compound  space group  system  method  remark  surface energy [J/m2]
TaAlSi  #63  (010) surface  DFT (r2SCAN)  -  1.8
Cs3Al3OSe5  P-1  (100) surface  DFT (r2SCAN)  -  0.1
Sc2PS  R-3m  (10-14) surface  DFT-PBEsol  -  0.8
InAl4BiSb4  #160  (0001) surface  r2SCAN+rVV10  may be polar  0.6
SrW4C4  #87  (110) surface  DFT (r2SCAN)  -  1.8
NbS2  #166  (0001) surface  r2SCAN+D4  -  0.1
SrLa3Te4  #221  (310) surface  DFT-PBEsol  -  0.6
Rb2SnTe4  Pnma  (100) surface  DFT (r2SCAN)  -  0.2
AgCuGa2Se4  #82  (102) surface  DFT (r2SCAN)  -  0.4
BeAl3As3S  #31  (120) surface  DFT (r2SCAN)  -  0.6
TlBi2AuTe4  R-3m  (0001) surface  r2SCAN+rVV10  -  0.2
Ag2Hg  #71  (101) surface  r2SCAN+rVV10  -  0.9
AgCdBS3  #9  (11-2) surface  r2SCAN+rVV10  perhaps lowered by a distortion  0.5
LiBO2  #62  (011) surface  r2SCAN+rVV10  -  0.4
Mg3W2Mo3N10  #63  (112) surface  DFT (r2SCAN)  -  1.4
Mg2Ga4Sn  #139  (112) surface  DFT (r2SCAN)  -  0.8
TlBa2NbO6  #166  (10-14) surface  DFT (r2SCAN)  perhaps lowered by a distortion  0.8
Ra8Hg4Sn3Bi  Pmm2  (001) surface  DFT (r2SCAN)  -  0.3
KVCl6  #15  (20-3) surface  r2SCAN+rVV10  perhaps lowered by a distortion  0.2
ZnGe4Te5  #156  (01-14) surface  r2SCAN+rVV10  -  0.4
LiBiSe2  I41/amd  (102) surface  r2SCAN+rVV10  -  0.4
Rb10Pt9S14  #160  (01-15) surface  DFT (r2SCAN)  perhaps lowered by a distortion  0.3
Pb2ScSbO6  #146  (02-21) surface  DFT (r2SCAN)  -  1.1
LiLuMg12Se13S  #156  (10-19) surface  r2SCAN+rVV10  may be polar  0.6